{"formula": "amorphous SiO2 with 4.1 OH per nm²", "case": "reaction O-H* + Co(iPr-amd)2 → O-Co(iPr-amd)* + HiPr-amd (Co(iPr-amd)2 = bis(N,N'-diisopropylacetamidinato)cobalt), 1.45 nm² cell", "xc": "HSE06-D3(BJ)//r2SCAN+rVV10", "remark": "not checked against measurements; its electronic state is in doubt; one patch of a glass that a learned potential made; the slab has a lower form", "reaction energy (from the separated reactants to the separated products) [eV]": 0.00}
{"formula": "pristine Cu(111)", "case": "reaction Ru(EtCp)2 → C14H17Ru* + H* (by C-H scission; Ru(EtCp)2 = bis(ethylcyclopentadienyl)ruthenium) at a full inhibitor layer of 1,2,4-triazole (bound by triazole → C2H2N3* + ½ H2; 5.4 per nm²), 10 Pa gas pressure, 1.48 nm² cell", "xc": "transition-state theory on optB88-vdW//r2SCAN+rVV10", "remark": "not checked against measurements; a lower path may exist; the inhibitors move aside, over an unknown barrier; with estimated vibrations", "Arrhenius activation energy of the reaction from the adsorbed state (250 °C) [eV]": 2.11, "log10 of the rate constant of the reaction from the adsorbed state in s⁻¹ (250 °C)": -6.5, "log10 of the reverse rate constant in s⁻¹ (250 °C)": 6.1, "log10 of the reaction probability per collision (250 °C)": -15.3}
{"formula": "wurtzite CoO(0001) with 5.7 bridging OH per nm² (a model of native cobalt oxide)", "case": "H2O adsorbed on a full inhibitor layer of butanethiol (bound by BuSH + OH* → C4H9S* + H2O; 5.7 per nm²), 1.40 nm² supercell", "xc": "r2SCAN+rVV10", "remark": "includes a rearrangement of the surface", "shortest distance from the molecule's O to the surface's Co [Å]": 1.99, "shortest distance from the molecule's H to the surface's S [Å]": 2.23, "net Bader charge of the adsorbed molecule [e]": -0.03}
{"formula": "amorphous Al2O3 with 7.2 OH/nm² after Ru(chd)(CO)3 → Ru(chd)(CO)2* + CO", "case": "H2 adsorbed, 10 Pa gas pressure, 1.11 nm² cell", "xc": "transition-state theory on rev-vdW-DF2//r2SCAN+rVV10", "remark": "not checked against measurements; one patch of a glass that a learned potential made; the slab has a lower form", "log10 of the equilibrium fractional coverage by the intact molecule, ignoring reactions (250 °C)": -8.0}
{"formula": "pristine (100) surface of TiN", "case": "trimethylgallium adsorbed on a full inhibitor layer of aniline (bound by aniline → C6H6N* + ½ H2; 4.5 per nm²), 1.78 nm² supercell", "xc": "optB88-vdW//r2SCAN+rVV10", "remark": "not checked against measurements", "molecular adsorption energy (negative if bound) [eV]": -0.55}
{"formula": "amorphous HfO2 with 6.7 OH per nm²", "case": "reaction O-H* + Hf(NMe2)4 → O-Hf(NMe2)3* + HNMe2 (Hf(NMe2)4 = tetrakis(dimethylamido)hafnium) at a full inhibitor layer of bis(dimethylamino)dimethylsilane (bound by SiMe2(NMe2)2 + H* → SiC4H12N* + C2H7N; 1.7 per nm²), 1.19 nm² cell, gas at 10 Pa", "xc": "transition-state theory on r2SCAN+rVV10", "remark": "not checked against measurements; from a constrained structure, not a true saddle; includes a rearrangement of the surface; one patch of a glass that a learned potential made; the top may be a constrained point on the way into the layer; with estimated vibrations", "Arrhenius activation energy of the reaction from the adsorbed state (250 °C) [eV]": 0.94, "log10 of the prefactor of the reaction from the adsorbed state in s⁻¹ (250 °C)": 8.3, "log10 of the rate constant of the reaction from the adsorbed state in s⁻¹ (250 °C)": -0.8, "log10 of the reverse rate constant in s⁻¹ (250 °C)": 2.7, "log10 of the reaction probability per collision (250 °C)": -12.2}
{"formula": "pristine C54-TiSi2(001)", "case": "reaction C4H9S* → C4H9* + S* at a full inhibitor layer of butanethiol (bound by BuSH → C4H9S* + H*; 5.1 per nm²), 1.57 nm² supercell", "xc": "rev-vdW-DF2//r2SCAN+rVV10", "remark": "r2SCAN+rVV10 missed its lab check on layers' densities and losses; the slab has a lower form", "activation barrier [eV]": 1.00}
{"formula": "pristine W(110)", "case": "reaction C5H7N2* + H2O → IMe + OH* at a full inhibitor layer of 1,3-dimethylimidazol-2-ylidene (bound by IMe → C5H7N2* + ½ H2; 3.4 per nm²), 1.48 nm² supercell", "xc": "rev-vdW-DF2//r2SCAN+rVV10", "remark": "r2SCAN+rVV10 missed its lab check on layers' densities and losses; other bonds change too", "activation barrier (from the adsorbed state) [eV]": 0.55, "transition-state energy (relative to the separated reactants) [eV]": 0.23, "reaction energy (from the separated reactants to the adsorbed products) [eV]": -0.55, "reaction energy (from the separated reactants to the separated products) [eV]": 0.97, "desorption energy of the gaseous product [eV]": 1.52}
{"formula": "Si(100)-(2×1), with one H on each dimer atom, carrying the product of Si-H* + Ru(EtCp)(dmpd) → Si-Ru(EtCp)* + Hdmpd", "case": "reaction Ru(EtCp)* + H2 → RuH* + EtCpH, 10 Pa gas pressure, 1.18 nm² cell", "xc": "transition-state theory on r2SCAN+rVV10", "remark": "not checked against measurements; other bonds change too; the product can fall back, so it assumes a further step that takes 1 s; the reference surface relaxed to a lower form; the saddle may be that of another motion", "log10 of the net rate per site in s⁻¹, ignoring competing reactions (150 °C)": -4.2, "log10 of the net rate per site in s⁻¹, ignoring competing reactions (250 °C)": -3.4, "log10 of the net rate per site in s⁻¹, ignoring competing reactions (350 °C)": -2.7, "log10 of the net rate per site in s⁻¹, ignoring competing reactions (450 °C)": -1.1}
{"formula": "bare Ru(0001)", "case": "reaction Ru(tmm)(CO)3 → Ru(tmm)(CO)2* + CO* (Ru(tmm)(CO)3 = tricarbonyl(trimethylenemethane)ruthenium) at a full inhibitor layer of FC6H4NH2 (bound by FC6H4NH2 → C6H5NF* + ½ H2; 2.5 per nm²), less one molecule per cell,, 1.57 nm² cell", "xc": "optB88-vdW//r2SCAN+rVV10", "remark": "not checked against measurements; the top may be a constrained point on the way into the layer", "transition-state energy (relative to the separated reactants) [eV]": -0.19, "shift of the transition-state energy by the inhibitor (inhibited less uninhibited surface, each at its best site) [eV]": 2.96}
{"formula": "amorphous MoO3 slab with a surface OH density of 4.1 per nm², modeling the native oxide on molybdenum", "case": "reaction Ru(EtCp)(dmpd) → RuC14H20* (in which its Ru-C bond parts; Ru(EtCp)(dmpd) = (2,4-dimethylpentadienyl)(ethylcyclopentadienyl)ruthenium), 10 Pa gas pressure, 1.46 nm² cell", "xc": "transition-state theory on rev-vdW-DF2//r2SCAN+rVV10", "remark": "this method missed its lab check on sticking probabilities; a spin crossing wasn't calculated; an approximate top, which may be no true saddle; its electronic state is in doubt; one patch of a glass that a learned potential made; the path was followed in a higher electronic state; with estimated vibrations", "log10 of the reverse rate constant in s⁻¹ (250 °C)": 5.1}
{"formula": "pristine Ir(111)", "case": "reaction Ru(EtCp)2 → Ru(EtCp)* + EtCp* (Ru(EtCp)2 = bis(ethylcyclopentadienyl)ruthenium), 1.02 nm² supercell", "xc": "RPBE//r2SCAN+rVV10", "remark": "not checked against measurements", "reaction energy (from the separated reactants to the adsorbed products, with the surface annealed) [eV]": -0.05}
{"formula": "β-Si3N4(0001) with 6.0 OH and 6.0 NH per nm², carrying the product of O-H* + Ru(dmpd)2 → O-Ru(dmpd)* + Hdmpd", "case": "reaction Ru(dmpd)* + H2 → RuH(dmpd)* + H* (with that H on an atom that held the fragment), 10 Pa gas pressure, 1.50 nm² cell", "xc": "transition-state theory on ωB97M-V//r2SCAN+rVV10", "remark": "not checked against measurements; the precursor's own reaction is doubtful; the product can fall back, so it assumes a further step that takes 1 s; the slab has a lower form", "log10 of the net rate per site in s⁻¹, ignoring competing reactions (150 °C)": -12.7, "log10 of the net rate per site in s⁻¹, ignoring competing reactions (250 °C)": -12.3, "log10 of the net rate per site in s⁻¹, ignoring competing reactions (350 °C)": -12.1, "log10 of the net rate per site in s⁻¹, ignoring competing reactions (450 °C)": -11.9}
{"formula": "Cu2O(100) with 5.6 bridging OH per nm² (a model of copper's native oxide)", "case": "reaction O-H* + HfCl4 → O-HfCl3* + HCl at a full inhibitor layer of bis(dimethylamino)dimethylsilane (bound by SiMe2(NMe2)2 + H* → SiC4H12N* + C2H7N; 1.4 per nm²), less one molecule per cell,, 1.43 nm² cell, gas at 10 Pa", "xc": "transition-state theory on HSE06-D3(BJ)//r2SCAN+rVV10", "remark": "not checked against measurements; from a constrained structure, not a true saddle; the true top may be higher; with estimated vibrations", "Arrhenius activation energy of the reaction from the adsorbed state (250 °C) [eV]": 0.73, "log10 of the rate constant of the reaction from the adsorbed state in s⁻¹ (250 °C)": 6.1}